Calculations on Ga2Cu4Zr3 (C2/m, monoclinic) with r2SCAN yield a shortest Cu–Ga distance of 2.43 angstrom and a shortest Zr–Cu distance of 2.72 angstrom.
Calculations on Ga2Au3Pt (Cmc2_1, orthorhombic) with r2SCAN yield a shortest Pt–Ga distance of 2.52 angstrom and a shortest Au–Ga distance of 2.57 angstrom.